DFT results

Compound  Symmetry  Case  Method  Remark  Result
Pb single atom on a free-standing 1H-TaS₂ monolayer with a single O-for-S substitution in the top S layer  -  as-landed position, atom supplied from below  rev-vdW-DF2  the same calculation in r2SCAN+rVV10 missed its lab check  height relative to the layer mid-plane (negative below) -3.43 Å
ordered Hf₀.₅Zr₀.₅O₂  Pc, #7  Ta-La pair (Ta_{Hf}–La_{Zr}), polar orthorhombic phase, Hf and Zr in alternate (001) planes, charge +1, spin 1/2, about C1 symmetry, nucleus: Hf with 7 O at 2.02 to 2.28 Å, 4.02 Å from the atom with the most spin  DD-PBE0 on HSE06 geometries  a lower, rearranged state exists  local spin population from Voronoi analysis 0.008 electrons
clean Ta(110)  -  surface Ta atom (bonded to 10 Ta, and to Cl and Si of the adsorbate; 0.1 Å above the adsorbate-free surface's top heavy atom) beside the adsorbed product of the step SiH2Cl* → SiH2* + Cl* (earlier: SiH2Cl2 dissociates at its bond to Cl), 0.81 nm⁻² coverage  r2SCAN ΔSCF on r2SCAN+rVV10 geometries  its lab check passed, but had no case like this; the product may have lower forms  binding energy of the Ta 4f7/2 photoemission line (zero at the Fermi level, calibrated using one measured line) 22.08 eV; binding energy offset of the tantalum 4f7/2 photoemission peak from the substrate's own peak 0.51 eV; Ta 4f7/2 initial-state shift vs. the substrate line 0.57 eV; final-state (screening) contribution to the Ta 4f7/2 binding energy shift from the substrate line -0.06 eV
chlorine-terminated m-HfO₂(1̄11) with a Cl surface density of 9.2 nm⁻²  -  reaction Hf* + 4 Cl* + 3 H2O(g) → Hf vacancy + HfCl(OH)3(g) + 3 HCl(g) at a top Hf atom (originally bonded to 4 O and 3 Cl), surface area of 1.31 nm² per cell  RPBE//r2SCAN+rVV10  r2SCAN+rVV10 missed its lab check on which materials etch; includes the strain of a crowded layer; may include a rearrangement of the surface  ΔE_rxn per atom removed (overall reaction) -1.48 eV